Computed values

HISS predicts that the (110) La$_{3}$AuZn$_{2}$ surface in #123 (5.3 Å film) has a calculated electronic band gap of 0.00 eV.